DFT results

orthorhombic Zr3N4, (1 0 0)-oriented surface
functional: r2SCAN meta-GGA
remark: on (100), C next to Zr, H to N and Zr
energy barrier for dissociating gaseous CH4 on the surface (r²SCAN): 0.79 eV
activation barrier Ea for CH4(ads) dissociation calculated with the r2SCAN functional: 0.99 eV
ETS(CH4 dissociation, r²SCAN): 0.79 eV

Bi2Mn3InO11 (space group Pn-3), (100) surface
functional: r2SCAN meta-GGA
surface energy γ: 0.99 J/m2

VCo2B4 (space group Immm), (0 1 0)-oriented surface, spin-restricted
functional: r2SCAN meta-GGA
vacuum work function: 5.12 eV

LaNi2Ga (space group Pmma)
functional: r2SCAN meta-GGA
G: 38 GPa
tensile modulus: 98 GPa

W18Co10Si11 (space group C2)
functional: a learned potential, on a structure that the potential relaxed and DFT didn't
equilibrium volume V0 from ML force field relaxation only (no DFT relaxation): 12.83 Å³ per atom
formation energy from a machine-learning potential on its own relaxed structure without DFT relaxation: -0.234 eV atom⁻¹
ΔE_MLIP vs. competing phases (MLIP-relaxed, not DFT-relaxed): 74 meV per atom

Y7V8O24 (space group Cm)
functional: HSE06 hybrid DFT
calculated band gap: 1.45 eV

half-Heusler MgPtSb (space group F-43m)
functional: r2SCAN meta-GGA
density: 9.11 g/cm3
decomposition energy (negative if stable): -100 meV per atom
cohesive energy: 4.09 eV atom⁻¹
electronic DOS g(EF): 0.41 per eV per atom

CoPdN (space group P4/mmm), face: (0 0 1)
functional: a learned potential, on slabs that it relaxed and DFT didn't
area-weighted surface energy of the Wulff shape (MLIP-relaxed slabs, no DFT relaxation): 1.64 J/m2
Wulff area fraction of the main facet family from slabs relaxed with a machine-learning potential but not with DFT: 40 %
flatness of the equilibrium crystal shape from slabs relaxed with a machine-learning potential rather than DFT: 1
equilibrium crystal shape (ECS) elongation from MLFF-relaxed slabs without DFT relaxation: 1.24
Wulff shape sphericity (MLIP-relaxed slabs, no DFT relaxation): 0.92
{001} contribution to the surface area of the equilibrium crystal shape (ECS), from slabs optimized with an ML potential rather than DFT: 13 %

LiSm4Ni (space group F-43m)
functional: r2SCAN meta-GGA
remark: 4f moments left out
magnetic moment per atom: 0.00 μB/atom

HfV26N27 (space group P-6m2)
functional: r2SCAN meta-GGA
average volume per atom: 8.6 Å³ per atom

GaOF (space group P-3)
functional: r²SCAN+rVV10
formation energy per atom: -2.43 eV atom⁻¹

Ru3Pt (space group R-3m)
functional: r2SCAN meta-GGA
average volume per atom: 14.0 Å³ per atom